optB88-vdW//rev-vdW-DF2 gives the reaction CHC(C)NH* → CHC(C)N* + H* on Co/Si-terminated CoSi2(110) (remark: not checked against measurements) a reaction energy with each species adsorbed separately of 0.10 eV.